{"compound": "Ni₃MgCa₂N₃", "space_group": "P4₂/mmc", "method": "GGA-PBEsol", "ΔH_f [eV atom⁻¹]": -0.6}
{"compound": "AlLi₂O₂F", "space_group": "P3̄m1", "system": "gap: G0W0", "method": "the Bethe-Salpeter equation (on r²SCAN's bands, from G0W0's gap)", "theoretical energy of the lowest optically active exciton (with E_g from G0W0) [eV]": 9.64}
{"compound": "NiScP", "space_group": "F4̄3m", "method": "r²SCAN", "theoretical band gap E_g [eV]": 0.7}
{"compound": "CaZn2P2", "space_group": "P-3m1", "method": "r²SCAN", "mean effective mass m* of the heavier charge carrier [m_0]": 0.38}